When single-layer phosphorene supported on Fe (110) is calculated with r²SCAN+rVV10 (remark: the sheet didn't stay whole), the unrelaxed W_sep is 3.857 J/m², the interlayer distance is 1.782 Å, the WF of the contact is 5.061 eV and the ΔE_vac on adding the sheet is -0.564 eV.
When Fm-3m TaC(100) on Pbcm TlF(001) is calculated with r²SCAN+rVV10 with HSE06 band edges (remark: this method failed a lab check: a barrier's change between two metals on one substrate), the n-type SBH is 0.30 eV and the p-type SBH is 3.19 eV.